{"compound": "low-density non-crystalline InGaZnO₄ (mass density 5.24 g/cm³)", "system": "O atom (bonded to 2 Ga and 1 Zn; 2.90 Å from the defect) at interstitial H (charge -1; as H on metal; nearest metals Zn at 1.6 Å, In at 2.0 Å, Ga at 2.9 Å, Ga at 3.1 Å and In at 3.3 Å)", "method": "r2SCAN", "remark": "not checked against measurements; a learned potential made the glass; usually not the lowest form at this charge; without the cell's charged background, about 0.2 eV higher per unit of positive charge; with the core hole its sign may differ", "initial-state O 1s binding energy relative to the average for oxygen in the defect-free film [eV]": -0.35, "defect-induced initial-state shift in the O 1s binding energy of the same atom [eV]": -0.16}